Computed values

[HSE] SnSe2, sheet: theoretical band gap = 1.42 eV